{"compound": "La3InO6", "space_group": "Cmc21", "system": "(110) surface, ending in O over La", "method": "DFT (r2SCAN)", "tensile surface stress averaged over directions [N/m]": 0.0}
{"compound": "ordered Hf0.25Ti0.75N", "space_group": "Pm-3m", "system": "(110) surface, half a plane of Ti2N2 termination above HfTiN2", "method": "DFT (r2SCAN)", "tensile surface stress averaged over directions [N/m]": 2.7}
{"compound": "W4Mo5", "space_group": "I4/mmm", "system": "(110) surface, WMo2 termination above W2Mo", "method": "DFT (r2SCAN)", "tensile surface stress averaged over directions [N/m]": 3.5}
{"compound": "BaPd5", "space_group": "P6/mmm", "system": "(10-11) surface, half a plane of Pd termination above Pd and BaPd2", "method": "DFT (r2SCAN)", "tensile surface stress averaged over directions [N/m]": 1.2}
{"compound": "L21 Rh2MnAl", "system": "(111) surface, half a plane of Mn termination above Rh", "method": "DFT (r2SCAN)", "tensile surface stress averaged over directions [N/m]": 2.4}
{"compound": "Ba2PdP3", "space_group": "P2_1/c", "system": "(100) surface, Ba termination above 2 P", "method": "r²SCAN+rVV10", "tensile surface stress averaged over directions [N/m]": 0.8}
{"compound": "Sc4S", "space_group": "R-3m", "system": "(10-11) surface, Sc termination above Sc and S", "method": "DFT (r2SCAN)", "tensile surface stress averaged over directions [N/m]": 0.5}
{"compound": "Ni2MnIn", "space_group": "Fm-3m", "system": "(110) surface, ending in Ni2MnIn over Ni2MnIn", "method": "DFT (r2SCAN)", "tensile surface stress averaged over directions [N/m]": 2.7}